Simulation summary

Na3AgCr2O6 in P6322 was studied in PBE+U, where its maximum spin magnetic moment on a single atom equals 2.950 μ_B.
cotunnite-type CaH2 in Pnma (-2.4% biaxial strain in the (010) plane, other dimensions held) was studied in PBE (remark: without LO-TO splitting), where its highest phonon wavenumber at q = 0 (without LO–TO splitting) equals 1169 1/cm.
Within PBE, Ga$_2$InSc$_2$N$_5$ in R$\bar{3}$m (under biaxial strain of +0.75% in the (0001) plane) is found to have a (0001) out-of-plane strain of -0.320 %.
Within PET-OMAD-S (machine-learned potential), Ga$_2$Sr in P6/mmm (+1.6% uniaxial deformation along [1$\bar{1}$00], cell otherwise fixed) (remark: without LO-TO splitting) is found to have a highest phonon wavenumber at q = 0 (without LO–TO splitting) of 217 1/cm.
Within PBE+D3, Al$_2$AsSb in Pmm2 is found to have a computed E$_{gap}$ of 0.94 eV.
TaMo2N3 in P-3m1 (at 9 GPa) was studied in PBEsol, where its average volume per atom equals 9.9 Å^3/atom.
Within AM05, Ti3N2O3 in Cmc21 is found to have a computed direct band gap of 1.794 eV.
Within PBEsol, Li2HfO3 in C2/c is found to have a computed E$_{gap}$ of 4.34 eV.
Within PBEsol, In4SbAs2P in P-42m is found to have a ρ$_{calc}$ of 5.460 g/cm³, a mean nearest-neighbour (NN) spacing of 2.623 Å, a unit cell dimension a of 6.148 Å, a c lattice constant of 6.131 Å and a ⟨d⟩ from the In site to its 4 NNs of 2.661 Å.
Bi$_4$MnZrCa$_2$ in P$\bar{4}$m2 was studied in PET-OMat-S (machine-learned potential) (remark: without LO-TO splitting), where its highest phonon wavenumber at q = 0 (without LO–TO splitting) equals 179 1/cm.
PtCoGeSi in P2$_1$ (uniaxially strained by +1.2% along [100]) was studied in PBE, where its average volume per atom equals 13.9 Å^3/atom.
ZnPtGe$_2$ in P$\bar{3}$m1 (in the PtZnSn$_2$ lattice) was studied in LDA, where its total density of states (TDOS) at E$_F$ equals 0.426 states/eV per atom and its avg. Fermi velocity v$_F$ equals 7.087 10⁵ m/s.
Within PBE, TiMn6P4 in P-6m2 is found to have a maximum spin magnetic moment on a single atom of 1.900 μ_B.
W2MoVS8 in Pmm2 (-2% uniaxial strain along [001]) was studied in PBE+D3(BJ), where its unit cell dimension a equals 3.164 Å, its lattice parameter b equals 11.91 Å, its c lattice constant equals 5.354 Å, its ρ$_{calc}$ equals 6.343 g/cm³, its mean nearest-neighbour (NN) spacing equals 2.367 Å and its distance from molybdenum to the closest atom in its first coordination shell equals 2.369 Å.
Within MACE-MPA-0 (machine-learned potential), Co$_3$Mn in P4/mmm (under biaxial strain of +1% in the (001) plane) is found to have a total energy per atom referenced to zero strain of 0.997 meV/atom and a ⟨σ$_∥$⟩ (tension positive) of 1.431 GPa.
Within SevenNet-l3i5 (machine-learned potential), ZnCdTe$_2$ in P3m1 (uniaxially strained by -0.8% along [1$\bar{1}$00]) is found to have a total energy per atom referenced to zero strain of 0.242 meV/atom and a uniaxial normal stress (compression negative) of -0.291 GPa.
Al$_3$Cu$_2$AgO$_6$ in C2/m (under biaxial strain of -1% in the (001) plane) was studied in PET-OMAD-S (machine-learned potential), where its average volume per atom equals 10.2 Å^3/atom.
LiSbO$_2$ in Pmma was studied in PBE, where its maximum first-shell Sb–neighbour separation r$_{max}$ equals 2.222 Å.
CoTe in P63/mmc (-1.5% biaxial strain in the (0001) plane) was studied in MACE-MPA-0 (machine-learned potential), where its total energy per atom referenced to zero strain equals 5.592 meV/atom and its ⟨σ$_∥$⟩ (tension positive) equals -3.443 GPa.
Within GW (G0W0@PBE), γ-CuBr in F-43m is found to have a computed E$_{gap}$ of 1.18 eV. In experiments on it, the band gap is 2.91 eV (γ, 298 K, direct).
ZrPtS2Se2 in P3m1 was studied in r²SCAN+D3(BJ), where its lowest zone-centre optic mode frequency (negative when imaginary) equals 29.40 1/cm.
Within LDA, Co$_5$PtFeMn in Pmmm is found to have an average DOS within approximately ±0.2 eV of the Fermi level of 1.817 states/eV per atom, a degree of spin polarisation around E$_F$ of 20.99 % and a maximum spin magnetic moment on a single atom of 2.468 μ_B.
Within SevenNet-0 (machine-learned potential), La4PO4Cl in C2/m (remark: without LO-TO splitting) is found to have a highest phonon wavenumber at q = 0 (without LO–TO splitting) of 427 1/cm.
Within PBEsol, NiCoHfSi$_2$ in I$\bar{4}$m2 (+1% uniaxial deformation along [110], cell otherwise fixed) is found to have a computed E$_{gap}$ of 0.00 eV.